DFT results

* C [No. 227], substitutional Pt, 1 × 10^20 defects per cm^3, each with charge -1 and 3 unpaired electrons, no phonon scattering by free carriers: HSE06 (partly with r²SCAN force constants) + T-matrix and Boltzmann transport (remark: the same calculation in r2SCAN missed its lab check on dopants that give free carriers; leaves out scattering by the defect's spin or reorientation; from a small supercell, whose images affect the defect strongly) κ<sub>L</sub> at 200 K 515 W/m·K, κ<sub>L</sub> at 400 K 468 W/m·K, κ<sub>L</sub> at 600 K 430 W/m·K